Calculated properties

crystal  space group  functional  remark  result
ScRhZn₂  Pmmn  r²SCAN  -  nearest neighbours (Zn–Zn) 2.65 Å; nearest neighbours (Rh–Zn) 2.68 Å; nearest neighbours (Sc–Rh) 2.73 Å
PdZrF₆  P-31c  r²SCAN  -  elastic constant (C11) 44.6 GPa; elastic constant (C12) 16.3 GPa; elastic constant (C13) 29.8 GPa; elastic constant (C33) 73.0 GPa; elastic constant (C44) 38.2 GPa; elastic constant (C15) -5.4 GPa
PbC₄O₄  I4₁/amd  r²SCAN  -  field gradient Vzz (Pb) -7.66 ×10²¹ V/m²; field gradient's asymmetry (Pb) 0.00; field gradient Vzz (O) -11.0 ×10²¹ V/m²; field gradient's asymmetry (O) 0.80; quadrupole coupling size (O) 6.82 MHz; highest NQR line (O) 1.86 MHz
PtZn₂  Cmcm  r²SCAN  -  interband ε2 (0.5 eV) 76; interband ε2 (0.75 eV) 45; interband ε2 (1 eV) 30; interband ε2 (1.25 eV) 25; interband ε2 (1.5 eV) 20; interband ε2 (2 eV) 12
CsBaMg₂F₇  P4/mmm  r²SCAN  -  nearest neighbours (Mg–F) 1.85 Å; nearest neighbours (Ba–F) 2.74 Å; nearest neighbours (Cs–F) 3.16 Å
Rh3Tl2S2  R-3m  r²SCAN  -  bulk modulus 94 GPa
La₃Ni₆Rh₂Pt  R-3m  r²SCAN  -  site moments (Ni) 0.35 μB; site moments (Rh) 0.46 μB
RbSrPdF₆  Imma  r²SCAN shifted to the HSE06 gap  -  refractive index at long wavelengths 1.60; electronic permittivity 2.56; refractive index at 589 nm 1.66; birefringence at long wavelengths 0.079; birefringence at 589 nm 0.168; Abbe number 11
SrBi₂Se₄  R-3m  r²SCAN+rVV10  -  quadrupole coupling size (Bi) 36.8 MHz; highest NQR line (Bi) 6.14 MHz
Cu₃PuSe₃  R-3  r²SCAN  -  distance to the next valence band of its spin 0.32 eV
KAg₂YBr₆  R3  r²SCAN+rVV10  -  electrons per atom (filled shells, K 3p) 6.0; band centre from the valence band top (filled shells, K 3p) -12.84 eV; electrons per atom (filled shells, Ag 4d) 9.9; band centre from the valence band top (filled shells, Ag 4d) -2.31 eV; electrons per atom (filled shells, Y 4d) 1.6; electrons per atom (filled shells, Br 4p) 5.5
NiV2Te4  C2/m  r²SCAN  -  nearest neighbours (Ni–Te) 2.64 Å; nearest neighbours (V–Te) 2.66 Å
Ba₂Mn₂TiSi₂O₉(PO₄)  P-1  r²SCAN+U  -  net magnetic moment 0.43 μB/atom
Na₂MnS₃  C2/m  r²SCAN shifted to the HSE06 gap  -  computed onset above band gap 0.30 eV; onset of direct absorption at 10 per μm 1.78 eV; direct absorption at 589 nm 46 per μm; efficiency of an ideal solar cell 0.5 μm thick by direct absorption 23.3 %
FeB  Cmcm  r²SCAN  -  mean Bader basin volume (Fe) 8.8 Å³; mean Bader basin volume (B) 7.3 Å³
WPdAu  P4/nmm  r²SCAN  -  plasma frequency 5.99 eV; rms Fermi velocity 7.03 ×10⁵ m/s; resistivity times mean free path 11.3 ×10⁻¹⁶ Ω m²; lowest plasma frequency 3.98 eV; highest plasma frequency 6.78 eV; resistivity times mean free path along best axis 8.84 ×10⁻¹⁶ Ω m²
YPd₂Zn  P6₃/mmc  r²SCAN  metallic, and in good metals electrons carry most of the heat  bulk over shear modulus 2.87; longitudinal sound speed 4.46 km/s; transverse sound speed 2.17 km/s; mean sound speed 2.44 km/s; Debye temperature 275 K; minimum lattice thermal conductivity 0.70 W/(m K)
Y₂Zn₅Ga₃  Ibam  r²SCAN  -  mean Bader charge (Y) 1.67 e; mean Bader charge (Zn) -0.32 e; mean Bader charge (Ga) -0.58 e
ordered Mg₀.₅Cd₀.₅SnAs₂  I-4  r²SCAN+rVV10 shifted to the HSE06 gap  -  computed onset above band gap 0.10 eV; onset of direct absorption at 10 per μm 2.04 eV; direct absorption at 589 nm 12 per μm; efficiency of an ideal solar cell 0.5 μm thick by direct absorption 25.2 %
CsHgAsO₄  P-1  r²SCAN  -  electron mass (at 10° from a) 0.45 m_e; electron mass (at 3° from b) 0.64 m_e; electron mass (at 8° from the normal to the ab plane) 0.84 m_e
Pu4PS3  I4/mmm  r²SCAN  -  formation energy -2.04 eV/atom
ordered YTa₀.₅Nb₀.₅Si  P-4m2  r²SCAN  -  nearest neighbours (Nb–Si) 2.72 Å; nearest neighbours (Ta–Si) 2.72 Å; nearest neighbours (Y–Si) 2.97 Å
Na₄LiPa₃S₈  R-3m  r²SCAN  -  electrons per atom (filled shells, Pa 6d) 2.4; electrons per atom (filled shells, Pa 5f) 1.8; band centre from the Fermi level (filled shells, Pa 5f) -1.37 eV; electrons per atom (filled shells, S 3p) 4.7; band centre from the Fermi level (filled shells, S 3p) -3.86 eV
Ca₃Fe₂O₆  I4/mmm  r²SCAN+U shifted to the HSE06 gap  -  refractive index at 589 nm (across c) 2.15; refractive index at 589 nm (along c) 2.04